The Y_La-Y_La complex in hexagonal La2O3 (P-3m1) (charge +1, spin 1/2, about Cs symmetry, nucleus: La with 7 O at 2.31 to 3.07 Å, 3.07 Å from the atom with the most spin, mean of 2 alike) was studied in PBEsol on HSE06 geometries, where its Voronoi spin population of the atom equals 0.003 electrons. Within HSE06, the Mg_B-Mg_B complex in zincblende BN (charge -1, spin 1/2, about C2v symmetry, nucleus: B with 4 N at 1.46 to 1.60 Å, 1.46 Å from the atom with the most spin, mean of 2 alike) (remark: in a test radical the isotropic part was over 25% off the all-electron value) is found to have an A(¹¹B) principal value (smallest in magnitude) of -15.2 MHz, a boron-11 HFC principal value (second largest in magnitude) of -21.1 MHz, a principal ¹¹B hyperfine coupling constant with the largest absolute value of -23.1 MHz and a core-polarization correction to the ¹¹B Fermi-contact hyperfine coupling of 2.34 MHz.